Calculated properties

Crystal, System, Theory, "Computed direct gap E_g,dir [eV]"
double perovskite Ba₂CaTeO₆, at 12 GPa, PBE0@PBE, 6.666